Simulation summary

formula, system, method, remark, result
amorphous In-Ga-Zn-O (In:Ga:Zn = 2:3:1), "O atom (neighbours Ga at 1.81 Å (which has 4 O), Ga at 1.97 Å (6 O), In at 2.16 Å (6 O)), melt-quench model no. 4, without defects", r2SCAN ΔSCF, not checked against measurements; a learned potential made the glass, ΔE_B(O 1s) with respect to the pristine-film O average -0.48 eV
α-cristobalite SiO2(101) surface with 4.9 single silanol groups per nm², "O atom (in Cl3HOV; bonded to H and V; donating an H bond to O) of the adsorbed product of the step O-H* + VOCl3 → O-VCl3(OH)*, adsorbed at an areal density of 0.61/nm²", HSE06 ΔSCF on r2SCAN+rVV10 geometries, not checked against measurements; the product may have lower forms, O 1s BE shift (reference: O attached to V in VOCl3 vapor) -0.80 eV
Ga2O3 with an amorphous structure, "O atom (neighbours Ga at 1.84 Å (which has 4 O), Ga at 1.86 Å (4 O), Ga at 1.87 Å (3 O); 2.72 Å from the defect) at interstitial H (charge -1; as H on metal; nearest metals Ga at 1.5 Å, Ga at 2.6 Å, Ga at 2.6 Å, Ga at 2.7 Å and Ga at 3.4 Å)", r2SCAN ΔSCF, "not checked against measurements; a learned potential made the glass; usually not the lowest form at this charge; without the cell's charged background, about 0.2 eV higher per unit of positive charge", ΔE_B(O 1s) with respect to the pristine-film O average 0.08 eV
amorphous In-Ga-Zn oxide (In:Ga:Zn = 2:1:2), "O atom (neighbours In at 2.09 Å (which has 4 O), In at 2.12 Å (5 O), Zn at 2.17 Å (4 O), In at 2.18 Å (5 O); 2.32 Å from the defect) at an O vacancy (charge +2; the missing O was bonded to 2 In, 1 Ga and 1 Zn; nearest metals Ga at 2.1 Å, Zn at 2.4 Å, In at 2.4 Å, In at 2.7 Å and Ga at 3.0 Å)", LAK ΔSCF on r2SCAN geometries, "not checked against measurements; a learned potential made the glass; includes a lasting rearrangement of the glass; without the cell's charged background, about 0.2 eV higher per unit of positive charge", ΔE_B(O 1s) with respect to the pristine-film O average 0.49 eV